DFT results

PBEsol gives Hf4Sn3 (P6/mmm) an energy of formation of -0.1 eV per atom.
r2SCAN predicts that a two-dimensional structure of Mo2Te3S (Cm) (number of layers: 1) (remark: doubtful) has an electron affinity of 3.7 eV.
PW91 gives Ag6AsPO8 (P23) (remark: doubtful: it includes the strain energy of another functional's geometry) an energy of mixing from Ag3PO4 and Ag3AsO4 in the P-43n structure of 1.899 meV/atom.
r2SCAN predicts that GaI3O9 (P6_3) has a mean electron mass of 0.83 electron masses.
LDA gives CrMoCN (11-20) (P3m1) (thickness t = 5.6 Å) (remark: doubtful) a work function of 4.6 eV.
r2SCAN predicts that TiCrTa2O8 (Imm2) has an energy of formation of -3.0 eV per atom.
PBEsol predicts that a neutral Hf_{Ti} center in HfTiSi4 (P2_1/m) (24 atoms per supercell, pure elements as reference) has a defect formation energy of 0.0 eV.
rev-vdW-DF2 gives Ta2NbC3 (Immm) (remark: doubtful: it includes the strain energy of another functional's geometry) an energy of mixing from TaC and NbC in the Fm-3m structure of -4.353 meV/atom.